First-principles data

crystal  space group  case  theory  kinetic energy of the struck atom (at 3.35 fs) [eV]  kinetic energy of the struck atom (at 5.62 fs) [eV]  kinetic energy of the struck atom (at 7.97 fs) [eV]  kinetic energy of the struck atom (at 11.68 fs) [eV]  kinetic energy of the struck atom (at 17.02 fs) [eV]  kinetic energy of the struck atom (at 24.03 fs) [eV]
AlSb  F-43m  PKA on the Al sublattice, individual trajectory, 144-atom cell, T = 0 K, struck atom bound to 4 Sb atoms and given 14.3 eV of kinetic energy, directed about 3° from [100] and 53° from the direction of a bonding partner, Sb atom 4.7 Å forward along the recoil axis at a lateral offset of 2.0 Å  r²SCAN molecular dynamics  13.85  13.10  12.12  10.55  9.15  9.05